compound	symmetry	system	theory	result
carbon	Fd-3m	Cu at a substitutional site	HSE06	distance from the Cu atom to its nearest neighbour, C (charge +1) 1.79 Å; displacement of the Cu atom from the lattice site (charge +1) 0.05 Å; distance from the Cu atom to its nearest neighbour, C (charge 0) 1.79 Å; displacement of the Cu atom from the lattice site (charge 0) 0.00 Å; distance from the Cu atom to its nearest neighbour, C (charge -1) 1.76 Å; displacement of the Cu atom from the lattice site (charge -1) 0.09 Å
zinc-blende carborundum	-	Cu-for-C substitution	HSE06	distance from the Cu atom to its nearest neighbour, C (charge +3) 2.12 Å; displacement of the Cu atom from the lattice site (charge +3) 1.36 Å; distance from the Cu atom to its nearest neighbour, Si (charge +2) 2.17 Å; displacement of the Cu atom from the lattice site (charge +2) 0.21 Å; distance from the Cu atom to its nearest neighbour, Si (charge +1) 2.12 Å; displacement of the Cu atom from the lattice site (charge +1) 0.26 Å